First-principles data

- clean Ru(0001), tricarbonyl(trimethylenemethane)ruthenium adsorbed on a full inhibitor layer of methanethiol (bound by MeSH → CH3S* + ½ H2; 6.3 per nm²), 1.57 nm² periodic slab model: r2SCAN+rVV10 d_min(H_molecule–S_inhibitor) 2.71 Å, height of the precursor Ru atom above the topmost heavy atom of the undisturbed layer 3.4 Å, net Bader charge of the adsorbed molecule -0.02 e
- bare TiN(100), tricarbonyl(trimethylenemethane)ruthenium adsorbed on a full inhibitor layer of methanethiol (bound by MeSH → CH3S* + ½ H2; 6.2 per nm²), 1.78 nm² cell: r2SCAN+rVV10 d_min(H_molecule–S_inhibitor) 2.86 Å, height of the precursor Ru atom above the topmost heavy atom of the undisturbed layer 3.0 Å, net Bader charge of the adsorbed molecule -0.01 e